Simulation summary

Formula & Symmetry & Case & Theory & Remark & net spin moment [μ_B/atom] \\
\hline
Hf₂Ti₂VSe₁₀ & C2/m, No. 12 & - & PBEsol & - & 0.09 \\
NiPtO₃ & R-3, No. 148 & - & PBEsol & not the ground state & 0.40 \\
CsFe₂Se₃ (110) & Cmcm, No. 63 & 14.8 Å film & r2SCAN & - & 0.83 \\
CeTeCl & - & (001)-oriented film, about 8 Å thick & TASK & - & 0.33 \\
full-Heusler TiMn2Ge & Fm-3m & (110) surface, 8.2 Å film & vdW-DF-cx & doubtful & 0.69 \\
TiPdIn & P-62m, No. 189 & - & HSE06 & doubtful & 0.26 \\
MgFe₄Rh₅ & P4/mmm, No. 123 & - & PBEsol & - & 1.73 \\
Ni₂PtF₈ (001) & C2/m, No. 12 & 12.5 Å film & r2SCAN & not the ground state & 0.36 \\
UAsTe & P4/nmm & (100) surface, 6.1 Å film & LDA & - & 0.78 \\
Fe₂Pt₅Ni₃ & P4/mmm, No. 123 & - & PBEsol & - & 0.94 \\
PuRu (110) & Pm-3m, No. 221 & 4.7 Å film & WC & doubtful & 2.22 \\
V₂Ni₃ (110) & Cmcm, No. 63 & 8.3 Å film & r2SCAN & - & 0.31 \\